Task: estimate the DFT-PBEsol result for the (010) face of SrLaAgSTe2 in Cmcm (21.6 Å film).
Answer: calculated smallest valence-to-conduction band gap at the same k-point 0.986 eV

Q: What does DFT (LDA) give for Au incorporated on the Pt sublattice (AuPt) in fluorite-type PtSn2 (1 in 8)?
A: The substitution energy is 1.12 eV.